Computed values

Formula & Symmetry & Case & Method & Remark & Result \\
\hline
orthorhombic Ge4 Ni1 Ru1 & Fmmm, No. 69 & neutral Ru vacancy ($\mathrm{V_{Ru}}$), simulation box of 24 atoms & HSE06 & - & mean density of states in a window of roughly ±0.4 eV centred on E$_F$ 0.307 states/eV per atom \\
Cs3ClBr2 & P-3m1 & (10-10) surface, 8.7 Å film & HSE06 & - & E$_{vac}$ − E$_{CBM}$ 1.54 eV \\
hexagonal Al3 As2 Sb1 & P6$_3$mc, No. 186 & - & HSE06 & - & volume 25.0 Å3/atom \\
In2AlP2Sb & Cm & - & r2SCAN & - & b lattice parameter 12.57 Å; mass density 4.567 g/cm^3; average nearest-neighbor distance ⟨d$_{NN}$⟩ 2.481 Å; mean separation ⟨d⟩ between aluminum and its 4 closest neighbors 2.506 Å \\
monoclinic Pt1 S1 Se1 & C2/m, No. 12 & Te-on-Se substitution ($\mathrm{Te_{Se}}$) (site 1 of 2), 1 of 8 replaced & rVV10 & doubtful: it relaxed to a cell whose proportions differ from the given one's by over 8% & mean density of states in a window of roughly ±0.4 eV centred on E$_F$ 0.207 states/eV per atom \\
tetragonal Si2 Ti2 W1 & P4/mbm, No. 127 & (1 0 0)-oriented surface, film thickness 9.7 Å & LDA & doubtful: it includes the strain energy of another functional's geometry & surface energy γ 2.98 J m⁻² \\
monoclinic In6 N1 P2 Ti6 & C2/m, No. 12 & - & PET-OMAD-S (machine-learned potential) & - & formation energy -0.70 eV per atom \\
monoclinic Ga1 In3 P1 Sb3 & Cm, No. 8 & (0 1 0)-oriented surface, film thickness 11.1 Å & PBEsol & - & surface energy γ 0.48 J m⁻² \\
hexagonal Ti1 V2 & P6$_3$/mmc, No. 194 & (10$\bar{1}$0)-oriented surface, film thickness 4.3 Å & LDA & - & work function φ 4.12 eV \\
BaPdIn & P213 & (110) surface, 10.1 Å film & r2SCAN+SOC & - & mean density of states in a window of roughly ±0.2 eV centred on E$_F$ 0.642 states/eV per atom \\
hexagonal In1 N3 Ti4 & P6$_3$/mmc, No. 194 & O-on-N substitution ($\mathrm{O_{N}}$) (site 1 of 2), with 4.17% oxygen & HSE06 & - & computed energy of the lowest unoccupied state relative to the highest occupied state 0.000 eV \\
BaCrS2 & P4/nmm & - & PBEsol & - & magnetization M 0.98 μB/atom \\
TiIrSi & P31m & - & HSE06 & - & mean density of states in a window of roughly ±0.4 eV centred on E$_F$ 0.348 states/eV per atom \\
Y2Ni2Ga & Immm & - & r2SCAN+rVV10 & - & formation energy -0.57 eV per atom \\
hexagonal Al1 B2 & P6/mmm, No. 191 & (10$\bar{1}$1)-oriented surface, film thickness 10.2 Å & HSE06 & - & mean density of states in a window of roughly ±0.2 eV centred on E$_F$ 0.073 states/eV per atom \\
VPt4Pd2 & C2/m & - & PBEsol & without LO-TO splitting & maximum zone-center phonon frequency (no LO-TO splitting) 216 cm^-1 \\
tetragonal Pt1 Ru1 & P4/nmm, No. 129 & - & HSE06 & doubtful: it includes the strain energy of another functional's geometry & formation energy -0.03 eV per atom \\
rhombohedral Al1 Si1 Te1 & R$\bar{3}$m, No. 166 & ultrathin sheet, layer number N = 1 & LDA+SOC & - & energy of cleavage 0.15 J m⁻² \\
tetragonal Al1 In1 Zr2 & P4/mmm, No. 123 & Si-on-Al substitution ($\mathrm{Si_{Al}}$), 1 of 8 replaced & PBEsol & - & substitution energy -0.43 eV \\
monoclinic Ba1 O4 Te1 & P2$_1$/c, No. 14 & - & HSE06 & - & computed maximum bandgap in the neighbourhood of the Fermi energy 4.336 eV; computed energy of the lowest unoccupied state relative to the highest occupied state 4.336 eV \\
trigonal Au3 Ca2 Zn6 & P31m, No. 157 & neutral Au vacancy ($\mathrm{V_{Au}}$), 33-atom simulation cell, with respect to the elemental phases & optB88-vdW & doubtful: it includes the strain energy of another functional's geometry & ΔE$_f$ 1.33 eV \\
LiSr3IrO6 & R-3c & Ni substituting for Ir, 1 in 4 & vdW-DF-cx & - & mean density of states in a window of roughly ±0.4 eV centred on E$_F$ 0.305 states/eV per atom; spin polarisation near the Fermi level -44.57 %; total spin moment per cell 6.998 μ_B; maximum local spin moment 1.215 μ_B \\
monoclinic Mo1 Te8 Ti2 Zr1 & P2/m, No. 10 & ultrathin sheet, 2-layer & HISS & not the ground state; doubtful: this k-mesh is coarse for a metal & work function φ 5.23 eV \\
BaAgInP2 & C2/m & (001) surface, 9.1 Å film & MS-B86bl & doubtful: it includes the strain energy of another functional's geometry & surface energy γ 0.25 J m⁻² \\
LaCu2GeSi & I4mm & neutral Si vacancy, 25-atom cell, from the pure elements & r2SCAN & - & ΔE$_f$ 2.33 eV \\
triclinic Co2 Ge2 Ni1 Ru5 Si6 & P1, No. 1 & - & MACE-MPA-0 (machine-learned potential) & - & volume 12.8 Å3/atom \\
Ca2In3 & Fdd2 & (100) surface, 10.8 Å film & r2SCAN+rVV10+SOC & doubtful: it includes the strain energy of another functional's geometry & surface energy γ 0.87 J m⁻² \\
orthorhombic Sn1 Ti3 & Pmmn, No. 59 & - & PET-OMAD-S (machine-learned potential) & - & formation energy -0.34 eV per atom \\
trigonal Mg3 O8 Si2 Zn1 & P$\bar{3}$m1, No. 164 & Ge-on-Si substitution ($\mathrm{Ge_{Si}}$), 1 of 6 replaced & PBEsol+D3 & doubtful: it includes the strain energy of another functional's geometry & substitution energy 3.53 eV \\
tetragonal Pd1 Sb3 Zr2 & P$\bar{4}$m2, No. 115 & neutral Zr on the Sb site ($\mathrm{Zr_{Sb}}$) (5-fold site), 24-atom simulation cell, with respect to the elemental phases & PET-OMAD-S (machine-learned potential) & - & ΔE$_f$ 2.03 eV \\
orthorhombic Nb1 P4 Ta3 & Imm2, No. 44 & - & PBEsol & - & mean density of states in a window of roughly ±0.2 eV centred on E$_F$ 0.162 states/eV per atom; isotropic shear modulus μ (Hill approximation) 131.1 GPa; polycrystalline Young's modulus (Hill) 325.9 GPa; Hill-averaged Poisson ratio 0.243; longitudinal acoustic velocity (polycrystalline average) 6.164 km/s; polycrystalline shear wave velocity 3.589 km/s \\
orthorhombic As1 Rh1 Sc1 & Pnma, No. 62 & (0 0 1)-oriented surface, film thickness 3.7 Å & SG4 & doubtful: it includes the strain energy of another functional's geometry & surface energy γ 1.73 J m⁻² \\